| crystal | space group | system | functional | remark | result |
|---|---|---|---|---|---|
| MnFeB3 | Cmcm | (001) surface, 5.9 Å film | DFT-PBEsol | - | γ_surf 3.04 J/m² |
| Cr1 W1 | Pm-3m | (110) facet, 8.5 Å thick film | DFT (r2SCAN) | - | γ_surf 3.56 J/m² |
| Al1 As1 In7 P7 | Pm | neutral phosphorus vacancy (site 2 of 7), simulation box of 32 atoms | DFT (r2SCAN) | doubtful | total spin moment ms of the cell 0.444 μ_B; max. atomic spin moment ms 0.045 μ_B |
| Ag4GaSn | C2/m | neutral Ag vacancy (next to 7 Ag, 1 Ga and 4 Sn), 24-atom cell, from the pure elements | hybrid DFT (HSE06) | doubtful: it includes the strain energy of another functional's geometry | defect formation energy 0.29 eV |
| Ca2 Pd3 Sb2 | C2/m | neutral palladium vacancy (6-fold site), simulation box of 28 atoms | DFT (r2SCAN) | - | avg. 1NN radial relaxation around the defect (+ outward, − inward) -0.009 Å; largest displacement magnitude among host-lattice atoms 0.114 Å |
| Al3 As4 Ga2 Sb1 | Imm2 | (010) facet, 8.2 Å thick film | DFT-PBEsol | - | electron affinity χ 4.20 eV |
| RbNaHgF6 | P312 | neutral Rb interstitial, 27-atom cell, from the pure elements | r2SCAN+D4 | - | defect formation energy -5.77 eV |
| Pd7 Pt3 | C2/m | (100) facet, 20.6 Å thick film | DFT-PBEsol | - | γ_surf 2.20 J/m² |
| L12 VIr3 | - | substitutional manganese on the iridium site, site fraction 1/24 | MACE-MPA-0 (machine-learned potential) | - | substitutional energy 0.30 eV |
| Cu11 Sb3 | Pm | neutral antisite copper on the antimony sublattice (site 1 of 3), simulation box of 28 atoms | DFT (r2SCAN) | - | density of states within about 0.4 eV of the Fermi energy 0.265 states/eV per atom |
| O3 Y2 | - | (001) slab, roughly 13 Å in thickness, outermost Y sites occupied by Lu | hybrid DFT (HSE06) | - | theoretical electronic band gap 4.03 eV |
| Na2 P1 S4 Tl1 | I-42m | (100) facet, 3.5 Å thick film | DFT-PBEsol | - | electron affinity χ 3.59 eV |
| PtS | P42/m | C substituting for S, 1 in 16 | hybrid DFT (HSE06) | - | length of lattice vector a 6.387 Å; c-axis length 6.601 Å; mean dopant-site bond length (CN = 4) 2.189 Å; ΔV_atom/V_atom -1.352 % |
| Al1 Ga2 Ta1 | - | (100) slab, approximately 11 Å in thickness, {110}-oriented in the parent tetragonal frame, tin in place of the outermost aluminum | HISS | - | density of states within about 0.2 eV of the Fermi energy 0.289 states/eV per atom |
| B2 K1 O6 Ta1 | Pmn2_1 | neutral boron vacancy, simulation box of 40 atoms | DD-r2SCANH | - | theoretical occupied-unoccupied gap 3.656 eV; total spin moment ms of the cell 1 μ_B; max. atomic spin moment ms 0.518 μ_B |
| Al2 As1 In1 P2 | I-4m2 | (100) facet, 6.0 Å thick film | DFT-PBEsol | - | IP 5.36 eV |